| formula | symmetry | case | method | remark | principal ⁴⁷Ti hyperfine value (smallest in size) [MHz] | principal ⁴⁷Ti hyperfine value (middle in size) [MHz] | principal ⁴⁷Ti hyperfine value (largest in size) [MHz] | core-polarization part of the isotropic ⁴⁷Ti hyperfine coupling [MHz] |
|---|---|---|---|---|---|---|---|---|
| rutile (TiO$_2$) | - | substitutional Ni impurity at the Ti site, charge +1, spin 1/2, about C1 symmetry, nucleus: Ti with 6 O at 1.80 to 2.19 Å, 2.19 Å from the atom with the most spin | HSE | hardly checked against measurements for such a metal; this charge is never the stable one; the ground state is unsure | 2.22 | 2.50 | 2.80 | -0.66 |
| antiferrodistortive TiSrO$_3$ | - | substitutional Ag impurity at the Ti site, charge 0, spin 1/2, about C1 symmetry, nucleus: Ti with 6 O at 1.87 to 2.05 Å, 3.96 Å from the atom with the most spin, mean of 2 alike | HSE | hardly checked against measurements for such a metal; this charge is never the stable one; some of the distortion may be the host's own | -9.19 | -9.40 | -16.7 | 1.03 |
| MgO | Fm-3m | Ti on Mg's site next to a vacancy of Mg, charge -2, spin 1, about C2v symmetry, nucleus: Ti with 6 O at 2.09 to 2.21 Å, part of the defect and with the most spin | HSE | transition-metal guests' couplings missed their lab check; much of the isotropic part may be the PAW potential's error; the orbital term is left out, and may be large | 24.2 | 46.9 | 47.0 | 50.5 |
| 4H-SiC | - | complex of a substitutional Ti impurity at the Si site and antisite C on the Si sublattice, 4H polytype, charge -1, spin 1/2, on the quasi-cubic site of Si and the quasi-cubic site of Si, about C1 symmetry, nucleus: Ti with 4 C at 2.05 to 2.10 Å, part of the defect and with the most spin | HSE | transition-metal guests' couplings missed their lab check; much of the isotropic part may be the PAW potential's error; the orbital term is left out, and may be large | 1.40 | 33.4 | 42.3 | 45.4 |
| monoclinic ZrO$_2$ | - | complex of a substitutional Ti impurity at the Zr site and a substitutional C impurity at the O site, charge +1, spin 1/2, on the O site with 3 Zr at a mean 2.09 Å, about C1 symmetry, nucleus: Ti with 1 C at 1.97 Å and 6 O at 1.98 to 2.28 Å, part of the defect, 1.97 Å from the atom with the most spin | HSE | transition-metal guests' couplings missed their lab check; this charge is never the stable one; much of the isotropic part may be the PAW potential's error; the orbital term is left out, and may be large | 1.57 | -1.96 | 7.19 | 3.72 |